Relaxed structures from a DFT study of a neutral Se atom on As's site in clean GaAs(001)-β2(2×4)

They can include metastable forms and reference structures, such as a clean host or a free molecule. Learned potentials proposed many of the starting structures, and made any amorphous part.

A slab (As87Ga76H24Se, net moment 1 μB), relaxed in r2SCAN+rVV10 with the first 56 atoms held:
188
Lattice="15.9741 0 0 0 15.9741 0 0 0 27.5" pbc="T T F"
H 0.833 0 6
H 3.16 0 6
H 7.154 0 6
H 8.82 0 6
H 11.147 0 6
H 15.141 0 6
H 3.16 3.994 6
H 4.827 3.994 6
H 7.154 3.994 6
H 11.147 3.994 6
H 12.814 3.994 6
H 15.141 3.994 6
H 0.833 7.987 6
H 3.16 7.987 6
H 7.154 7.987 6
H 8.82 7.987 6
H 11.147 7.987 6
H 15.141 7.987 6
H 3.16 11.981 6
H 4.827 11.981 6
H 7.154 11.981 6
H 11.147 11.981 6
H 12.814 11.981 6
H 15.141 11.981 6
As 1.997 0 6.994
As 5.99 0 6.994
As 9.984 0 6.994
As 13.977 0 6.994
As 1.997 3.994 6.994
As 5.99 3.994 6.994
As 9.984 3.994 6.994
As 13.977 3.994 6.994
As 1.997 7.987 6.994
As 5.99 7.987 6.994
As 9.984 7.987 6.994
As 13.977 7.987 6.994
As 1.997 11.981 6.994
As 5.99 11.981 6.994
As 9.984 11.981 6.994
As 13.977 11.981 6.994
Ga 1.997 1.997 8.406
Ga 5.99 1.997 8.406
Ga 9.984 1.997 8.406
Ga 13.977 1.997 8.406
Ga 1.997 5.99 8.406
Ga 5.99 5.99 8.406
Ga 9.984 5.99 8.406
Ga 13.977 5.99 8.406
Ga 1.997 9.984 8.406
Ga 5.99 9.984 8.406
Ga 9.984 9.984 8.406
Ga 13.977 9.984 8.406
Ga 1.997 13.977 8.406
Ga 5.99 13.977 8.406
Ga 9.984 13.977 8.406
Ga 13.977 13.977 8.406
As 12 1.948 9.821
As 0.02 2.02 9.821
As 4.007 1.954 9.829
As 8.013 2.022 9.83
As 0.016 5.948 9.814
As 4.014 6.03 9.811
As 8.005 5.958 9.811
As 12.004 6.017 9.815
As 4.006 9.944 9.831
As 0.016 10.028 9.825
As 8.015 10.012 9.833
As 12.005 9.958 9.825
As 8.004 13.948 9.809
As 0.02 13.955 9.81
As 4.015 14.021 9.809
As 11.998 14.027 9.81
Ga 4.04 4.003 11.189
Ga 12.024 3.983 11.187
Ga 0.13 7.983 11.167
Ga 8.043 7.97 11.216
Ga 12.016 7.982 11.243
Ga 4.04 11.998 11.189
Ga 12.025 12.004 11.186
Ga 0.051 15.968 11.229
Ga 8.046 15.958 11.222
Ga 0.111 3.985 11.255
Ga 8.097 4.003 11.257
Ga 4.098 7.972 11.281
Ga 0.111 12.004 11.254
Ga 8.097 11.997 11.256
Ga 4.093 15.959 11.287
Ga 12.087 15.967 11.295
As 6.052 3.99 12.594
As 14.038 3.996 12.581
As 6.052 11.982 12.594
As 14.038 12.019 12.579
As 2.082 4.018 12.653
As 10.086 4.017 12.654
As 10.041 7.95 12.678
As 2.065 7.952 12.674
As 6.085 7.983 12.69
Se 14.075 7.964 12.689
As 2.081 12.021 12.652
As 10.086 12.02 12.653
As 2.059 15.94 12.659
As 10.047 15.938 12.66
As 6.084 15.97 12.687
As 14.072 15.953 12.7
Ga 2.097 2.003 14.012
Ga 10.029 2.002 14.012
Ga 14.049 2.031 14.035
Ga 2.102 10.009 14.004
Ga 10.023 10.008 14.005
Ga 6.063 2.029 14.055
Ga 6.064 5.947 14.052
Ga 2.008 5.957 14.147
Ga 10.117 5.956 14.15
Ga 6.063 10.021 14.051
Ga 14.046 10.119 14.076
Ga 6.065 13.94 14.054
Ga 14.048 13.937 14.114
Ga 14.044 5.838 14.165
Ga 2.004 13.965 14.152
Ga 10.123 13.964 14.152
As 0.113 2.04 15.38
As 12.013 2.029 15.381
As 0.12 10.018 15.379
As 12.003 10.008 15.382
As 4.068 2.045 15.454
As 8.059 2.057 15.453
As 4.066 5.932 15.468
As 8.06 5.921 15.47
As 4.068 10.034 15.451
As 8.058 10.046 15.451
As 4.066 13.922 15.468
As 8.062 13.912 15.47
As 0.012 5.951 15.627
As 12.109 5.96 15.633
As 0.002 13.937 15.619
As 12.123 13.946 15.621
Ga 8.074 7.988 16.749
Ga 4.052 0 16.767
Ga 8.074 0.002 16.755
Ga 15.813 0.119 16.845
Ga 4.051 7.987 16.761
Ga 12.284 0.118 16.857
Ga 12.287 8.107 16.868
Ga 15.808 8.106 16.854
Ga 12.199 3.852 17.005
Ga 15.9 3.854 17.012
Ga 4.113 3.983 16.984
Ga 8.022 3.984 16.995
Ga 12.2 11.854 16.997
Ga 15.901 11.854 17.003
Ga 4.114 11.976 16.981
Ga 8.022 11.977 16.993
As 1.97 0.017 18.115
As 6.066 0.001 18.098
As 10.148 0.013 18.113
As 1.97 8.002 18.11
As 6.066 7.989 18.092
As 10.147 7.999 18.109
As 2.081 3.977 18.425
As 10.055 3.979 18.434
As 2.08 11.966 18.42
As 10.057 11.968 18.43
As 14.052 0.699 18.452
As 14.048 3.223 18.51
As 6.064 3.982 18.522
As 14.053 8.699 18.458
As 14.049 11.22 18.5
As 6.065 11.971 18.52
Ga 9.421 6.127 19.442
Ga 9.406 14.117 19.437
Ga 9.428 1.848 19.495
Ga 2.714 1.852 19.484
Ga 2.68 6.13 19.454
Ga 2.71 9.842 19.475
Ga 9.429 9.84 19.485
Ga 2.688 14.12 19.455
Ga 6.064 6.197 19.746
Ga 6.066 1.774 19.768
Ga 6.066 9.764 19.761
Ga 6.063 14.184 19.753
As 4.134 1.235 21.293
As 7.993 1.232 21.295
As 4.122 6.724 21.258
As 8.001 6.724 21.265
As 4.131 9.224 21.282
As 7.995 9.223 21.285
As 4.123 14.709 21.268
As 7.999 14.708 21.274

A slab (As87Ga76H24Se, net moment 1 μB), relaxed in r2SCAN+rVV10 with the first 56 atoms held:
188
Lattice="15.9741 0 0 0 15.9741 0 0 0 27.5" pbc="T T F"
H 0.833 0 6
H 3.16 0 6
H 7.154 0 6
H 8.82 0 6
H 11.147 0 6
H 15.141 0 6
H 3.16 3.994 6
H 4.827 3.994 6
H 7.154 3.994 6
H 11.147 3.994 6
H 12.814 3.994 6
H 15.141 3.994 6
H 0.833 7.987 6
H 3.16 7.987 6
H 7.154 7.987 6
H 8.82 7.987 6
H 11.147 7.987 6
H 15.141 7.987 6
H 3.16 11.981 6
H 4.827 11.981 6
H 7.154 11.981 6
H 11.147 11.981 6
H 12.814 11.981 6
H 15.141 11.981 6
As 1.997 0 6.994
As 5.99 0 6.994
As 9.984 0 6.994
As 13.977 0 6.994
As 1.997 3.994 6.994
As 5.99 3.994 6.994
As 9.984 3.994 6.994
As 13.977 3.994 6.994
As 1.997 7.987 6.994
As 5.99 7.987 6.994
As 9.984 7.987 6.994
As 13.977 7.987 6.994
As 1.997 11.981 6.994
As 5.99 11.981 6.994
As 9.984 11.981 6.994
As 13.977 11.981 6.994
Ga 1.997 1.997 8.406
Ga 5.99 1.997 8.406
Ga 9.984 1.997 8.406
Ga 13.977 1.997 8.406
Ga 1.997 5.99 8.406
Ga 5.99 5.99 8.406
Ga 9.984 5.99 8.406
Ga 13.977 5.99 8.406
Ga 1.997 9.984 8.406
Ga 5.99 9.984 8.406
Ga 9.984 9.984 8.406
Ga 13.977 9.984 8.406
Ga 1.997 13.977 8.406
Ga 5.99 13.977 8.406
Ga 9.984 13.977 8.406
Ga 13.977 13.977 8.406
As 12.009 1.933 9.828
As 0.012 2.001 9.826
As 4.007 1.951 9.83
As 8.015 2.019 9.831
As 0.012 5.979 9.815
As 4.014 6.035 9.807
As 8.006 5.962 9.807
As 12.007 6.053 9.816
As 4.007 9.948 9.827
As 12.002 9.946 9.822
As 0.019 10.013 9.822
As 8.014 10.015 9.828
As 0.02 13.948 9.812
As 8.004 13.945 9.807
As 4.015 14.018 9.807
As 12 14.022 9.811
Ga 11.948 3.998 11.121
Ga 0.189 3.996 11.191
Ga 4.045 4.008 11.178
Ga 8.095 4.006 11.246
Ga 0.066 7.996 11.233
Ga 8.043 7.976 11.212
Ga 4.037 11.998 11.194
Ga 12.039 11.991 11.187
Ga 0.067 15.949 11.24
Ga 8.04 15.951 11.22
Ga 4.097 7.979 11.278
Ga 12.078 8 11.3
Ga 0.106 11.987 11.253
Ga 8.097 11.996 11.259
Ga 4.095 15.954 11.286
Ga 12.08 15.95 11.306
As 6.054 3.989 12.588
Se 14.041 4.012 12.586
As 6.052 11.982 12.594
As 10.091 12.017 12.647
As 14.043 12.005 12.594
As 2.091 4.024 12.664
As 10.084 4.026 12.662
As 2.068 7.965 12.656
As 6.086 7.986 12.675
As 10.041 7.966 12.656
As 14.073 7.984 12.692
As 2.078 12.018 12.653
As 2.067 15.929 12.666
As 10.042 15.93 12.661
As 14.075 15.942 12.7
As 6.083 15.964 12.687
Ga 2.116 1.997 14.006
Ga 6.058 2.025 14.049
Ga 10.021 1.996 14
Ga 6.064 5.955 14.033
Ga 2.106 10.005 14.013
Ga 6.058 10.017 14.048
Ga 10.026 10.009 14.008
Ga 14.059 10.047 14.048
Ga 14.063 1.964 14.102
Ga 2.021 5.988 14.134
Ga 10.115 5.991 14.133
Ga 6.054 13.934 14.062
Ga 14.07 13.916 14.135
Ga 14.057 6.028 14.164
Ga 2.006 13.952 14.17
Ga 10.123 13.952 14.156
As 12.001 2.043 15.379
As 0.14 2.054 15.386
As 8.058 2.052 15.442
As 0.124 10.048 15.383
As 12.011 10.028 15.376
As 8.056 10.054 15.444
As 4.072 2.025 15.456
As 4.074 5.934 15.454
As 8.062 5.93 15.45
As 4.072 10.046 15.451
As 4.065 13.916 15.483
As 8.061 13.914 15.466
As 0.027 5.949 15.611
As 12.108 5.957 15.613
As 0.013 13.942 15.646
As 12.128 13.947 15.619
Ga 4.053 7.993 16.743
Ga 8.071 7.996 16.735
Ga 8.068 -0.001 16.758
Ga 12.295 8.118 16.844
Ga 15.819 8.119 16.828
Ga 4.028 15.957 16.801
Ga 12.302 0.119 16.853
Ga 15.872 0.135 16.881
Ga 12.21 3.871 17.002
Ga 15.914 3.875 17.012
Ga 4.118 3.981 16.959
Ga 8.011 3.99 16.966
Ga 15.96 11.847 17.05
Ga 12.215 11.854 17.002
Ga 4.088 11.979 17.016
Ga 7.999 11.981 16.995
As 6.065 0.004 18.095
As 10.162 0.012 18.094
As 1.966 7.984 18.087
As 6.066 7.997 18.075
As 10.157 8.005 18.088
As 1.981 15.932 18.161
As 14.064 0.716 18.443
As 2.087 3.971 18.401
As 10.051 3.981 18.398
As 14.06 8.686 18.44
As 10.055 11.977 18.406
As 14.056 3.24 18.504
As 6.068 3.985 18.501
As 14.058 11.211 18.506
As 2.087 12.007 18.458
As 6.056 11.99 18.531
Ga 2.658 6.119 19.437
Ga 9.473 6.133 19.443
Ga 2.662 9.856 19.429
Ga 2.697 1.834 19.466
Ga 9.457 1.851 19.475
Ga 9.451 9.851 19.471
Ga 9.511 14.123 19.49
Ga 6.066 6.199 19.715
Ga 6.059 9.776 19.742
Ga 6.071 1.781 19.758
Ga 6.022 14.207 19.77
Ga 2.21 14.139 19.873
As 4.12 6.72 21.221
As 8.012 6.718 21.231
As 4.105 9.226 21.224
As 8.025 14.717 21.246
As 4.144 1.281 21.278
As 8.022 1.251 21.269
As 8.004 9.225 21.252
As 4.141 14.755 21.294
